Task: estimate the RPBE result for an isolated Zn adatom at the A step of stepped Ir(111) (square microfacet) (remark: the same calculation in r2SCAN+rVV10 missed its lab check on metal adatoms).
Answer: adsorption energy at the step's foot, from the free atom (negative if bound) -2.123 eV

Q: What does RPBE give for an isolated Co adatom at the A step of stepped Os(0001) (square microfacet) (remark: the same calculation in r2SCAN+rVV10 missed its lab check on metal adatoms)?
A: The adsorption energy at the step's foot, from the free atom (negative if bound) is -4.707 eV.

Task: estimate the RPBE result for an isolated Mo adatom at the A step of stepped Al(111) (square microfacet) (remark: the same calculation in r2SCAN+rVV10 missed its lab check on metal adatoms; the adatom is metastable, as it's lower once it enters or rearranges the surface).
Answer: adsorption energy at the step's foot, from the free atom (negative if bound) -4.107 eV

Task: estimate the PBEsol result for an isolated Sb adatom at the A step of stepped Pt(111) (square microfacet) (remark: not checked against measurements).
Answer: adsorption energy at the step's foot, from the free atom (negative if bound) -5.853 eV

Task: estimate the r²SCAN+rVV10 result for an adsorbed Pt monomer at a type-B step (triangular microfacet) on Ru(0001) (remark: this method missed its lab check on metal adatoms; the slab's magnetism may be an artefact).
Answer: adsorption energy at the step's foot, from the free atom (negative if bound) -6.357 eV

Task: estimate the r²SCAN+rVV10 result for an adsorbed Sb monomer at a type-B step (triangular microfacet) on Cu(111) (remark: not checked against measurements).
Answer: adsorption energy at the step's foot, from the free atom (negative if bound) -4.142 eV

Q: What does r²SCAN+rVV10 give for a single Fe adatom at an A step (with a square microfacet) of Hf(0001) (remark: this method missed its lab check on metal adatoms; the program warned about an electronic state; functionals disagree on its spin; the slab's magnetism may be an artefact)?
A: The adsorption energy at the step's foot, from the free atom (negative if bound) is -4.682 eV.

Task: estimate the PBEsol result for a single Bi adatom at a B step (with a triangular microfacet) of Pd(111) (remark: the same calculation in r2SCAN+rVV10 missed its lab check on metal adatoms; the program warned about an electronic state).
Answer: adsorption energy at the step's foot, from the free atom (negative if bound) -5.423 eV